Computed values

compound & case & theory & remark & result \\
\hline
an isolated pair of neutral He and Fe atoms & lowest electronic state found, classical scattering by the repulsive part of the potential, Fe striking He at rest, by laboratory energy & scalar-relativistic r2SCAN & not checked against measurements & nuclear stopping cross section (at 1495 eV) 213 eV Å²; nuclear stopping cross section (at 4486 eV) 310 eV Å²; nuclear stopping cross section (at 14952 eV) 412 eV Å²; nuclear stopping cross section (at 44857 eV) 426 eV Å² \\
an isolated pair of neutral Cr and Lu atoms & lowest electronic state found, classical scattering by the repulsive part of the potential, Lu striking Cr at rest, by laboratory energy & scalar-relativistic r2SCAN & not checked against measurements & nuclear stopping cross section (at 436 eV) 594 eV Å²; nuclear stopping cross section (at 1309 eV) 1160 eV Å²; nuclear stopping cross section (at 4365 eV) 2260 eV Å²; nuclear stopping cross section (at 13095 eV) 3690 eV Å² \\
an isolated pair of neutral Mg and Ta atoms & lowest electronic state found, classical scattering by the repulsive part of the potential, Ta striking Mg at rest, by laboratory energy & scalar-relativistic r2SCAN & not checked against measurements & nuclear stopping cross section (at 844 eV) 674 eV Å²; nuclear stopping cross section (at 2533 eV) 1180 eV Å²; nuclear stopping cross section (at 8445 eV) 2000 eV Å²; nuclear stopping cross section (at 25335 eV) 3030 eV Å² \\
an isolated pair of neutral Co and Ta atoms & lowest electronic state found, classical scattering by the repulsive part of the potential, Ta striking Co at rest, by laboratory energy & scalar-relativistic r2SCAN & not checked against measurements & nuclear stopping cross section (at 407 eV) 580 eV Å²; nuclear stopping cross section (at 1221 eV) 1170 eV Å²; nuclear stopping cross section (at 4070 eV) 2310 eV Å²; nuclear stopping cross section (at 12211 eV) 3890 eV Å² \\
pair of neutral Na and Nb atoms in vacuum & Na → Nb (at rest), vs. E_lab, classical scattering on the repulsive part of V(r), lowest state found & scalar-relativistic r2SCAN & not checked against measurements & nuclear stopping cross section (at 125 eV) 137 eV Å²; nuclear stopping cross section (at 374 eV) 227 eV Å²; nuclear stopping cross section (at 1247 eV) 377 eV Å²; nuclear stopping cross section (at 3742 eV) 525 eV Å² \\
an isolated pair of neutral Li and F atoms & lowest electronic state found, classical scattering by the repulsive part of the potential, F striking Li at rest, by laboratory energy & scalar-relativistic r2SCAN & not checked against measurements & nuclear stopping cross section (at 374 eV) 141 eV Å²; nuclear stopping cross section (at 1121 eV) 172 eV Å²; nuclear stopping cross section (at 3738 eV) 197 eV Å²; nuclear stopping cross section (at 11213 eV) 177 eV Å² \\
pair of neutral C and Cs atoms in vacuum & Cs → C (at rest), vs. E_lab, classical scattering on the repulsive part of V(r), lowest state found & scalar-relativistic r2SCAN & not checked against measurements & nuclear stopping cross section (at 1207 eV) 577 eV Å²; nuclear stopping cross section (at 3620 eV) 965 eV Å²; nuclear stopping cross section (at 12065 eV) 1490 eV Å²; nuclear stopping cross section (at 36196 eV) 1930 eV Å² \\
pair of neutral I and Bi atoms in vacuum & I → Bi (at rest), vs. E_lab, classical scattering on the repulsive part of V(r), lowest state found & scalar-relativistic r2SCAN & not checked against measurements & nuclear stopping cross section (at 161 eV) 486 eV Å²; nuclear stopping cross section (at 482 eV) 939 eV Å²; nuclear stopping cross section (at 1607 eV) 1810 eV Å²; nuclear stopping cross section (at 4822 eV) 3010 eV Å² \\
pair of neutral Ni and Sn atoms in vacuum & Sn → Ni (at rest), vs. E_lab, classical scattering on the repulsive part of V(r), lowest state found & scalar-relativistic r2SCAN & not checked against measurements & nuclear stopping cross section (at 302 eV) 578 eV Å²; nuclear stopping cross section (at 907 eV) 1110 eV Å²; nuclear stopping cross section (at 3023 eV) 2000 eV Å²; nuclear stopping cross section (at 9068 eV) 3210 eV Å² \\
pair of neutral Cr and Sb atoms in vacuum & Cr → Sb (at rest), vs. E_lab, classical scattering on the repulsive part of V(r), lowest state found & scalar-relativistic r2SCAN & not checked against measurements & nuclear stopping cross section (at 143 eV) 276 eV Å²; nuclear stopping cross section (at 428 eV) 507 eV Å²; nuclear stopping cross section (at 1427 eV) 875 eV Å²; nuclear stopping cross section (at 4281 eV) 1380 eV Å² \\
pair of neutral Mn and Lu atoms in vacuum & Mn → Lu (at rest), vs. E_lab, classical scattering on the repulsive part of V(r), lowest state found & scalar-relativistic r2SCAN & not checked against measurements & nuclear stopping cross section (at 131 eV) 181 eV Å²; nuclear stopping cross section (at 394 eV) 358 eV Å²; nuclear stopping cross section (at 1314 eV) 705 eV Å²; nuclear stopping cross section (at 3942 eV) 1170 eV Å² \\
pair of neutral F and Cu atoms in vacuum & Cu → F (at rest), vs. E_lab, classical scattering on the repulsive part of V(r), lowest state found & scalar-relativistic r2SCAN & not checked against measurements & nuclear stopping cross section (at 434 eV) 353 eV Å²; nuclear stopping cross section (at 1303 eV) 611 eV Å²; nuclear stopping cross section (at 4345 eV) 992 eV Å²; nuclear stopping cross section (at 13034 eV) 1370 eV Å² \\